Calculated properties

According to HSE06 + spin-orbit coupling, hole-type charge carriers in rhombohedral SnHfO3 (space group R-3, rhombohedral) has a 300 K Seebeck coefficient when doped to 1e+18 carriers per cubic centimeter of 410 μV K⁻¹, a 300 K Seebeck coefficient when doped to 1e+19 carriers per cubic centimeter of 219 μV K⁻¹ and a 300 K Seebeck coefficient when doped to 1e+20 carriers per cubic centimeter of 72 μV K⁻¹. At the HSE06 + spin-orbit coupling level, hole-type charge carriers in orthorhombic strontium niobium oxynitride (SrNbO2N) (space group Ima2, orthorhombic) shows a maximum S²σ/τ at 300 K of 24 ×10¹⁰ W/(m K² s), a maximum S²σ/τ at 600 K of 49 ×10¹⁰ W/(m K² s) and a maximum S²σ/τ at 900 K of 64 ×10¹⁰ W/(m K² s).